{"compound": "[Co(SO4)2(H2O)4]⁻ dissolved in water", "system": "octahedral, singlet, ligand bound by 2 sulfuryl O; ligand, in any protonation state: sulfate", "method": "B3LYP-D4/C-PCM with no outer waters", "bond distance d(O–H) for the H with the most positive atomic charge [Å]": 0.973, "zero-point vibrational energy [kJ mol⁻¹]": 368.8, "number of atoms coordinated to Co": 6}
{"compound": "diamond cubic Si", "space_group": "Fd-3m", "system": "S on Si's site next to interstitial N, charge 0, spin 1/2, about Cs symmetry, nucleus: Si with 4 Si at 2.35 to 2.36 Å, 3.87 Å from the atom with the most spin", "method": "r2SCAN on HSE06 geometries", "remark": "the cell is far too small for this state", "net unpaired spin inside the atomic Voronoi polyhedron [electrons]": 0.010}
{"compound": "clean (100) surface of NiO", "system": "etch step *OH + *OH → *O + H2O(g) (H2O forming from OH and a neighbouring OH; once the site has reacted with 2 HBr), 1.38 nm² cell", "method": "rev-vdW-DF2//r2SCAN+rVV10", "remark": "not checked against measurements; no Hubbard U; the initial surface may have a lower form", "reaction energy with the adsorbed products as the final state [eV]": 0.83}
{"compound": "breaking of the silicon–silicon bond in SiF3-Si(SiH3)(GeH3)2 (a molecular model of SiGe) by the F⁻ ion in water", "system": "3 further explicit waters, etchant at 1 mol/L, associative path", "method": "ωB97M-V/SMD//B3LYP-D4", "remark": "this method missed its lab check; no saddle was found, so a constrained structure stands in for it", "electronic energy of the first saddle point (Si–F bond formation) measured from the separated reactants [kJ mol⁻¹]": -36.1}